compound  space group  case  theory  remark  distance from the F atom to its nearest neighbour, Hf (charge +1) [Å]
HfZrO4  Cmmm  interstitial F  DD-RSH-CAM  the guest may have taken a host atom's site  2.20